a-InGaZnO₄ obtained at a quenching rate of 3 K ps⁻¹, Zn atom (bonded to 4 O; 2.51 Å from the defect) at interstitial H (charge -1; as H on metal; nearest metals Zn at 1.8 Å, In at 1.9 Å, Zn at 2.5 Å, In at 3.4 Å and Zn at 3.5 Å) by HSE06 on r2SCAN geometries (remark: such values missed their lab check; a learned potential made the glass; usually not the lowest form at this charge; includes a lasting rearrangement of the glass) → C_Q(⁶⁷Zn) -16.5 MHz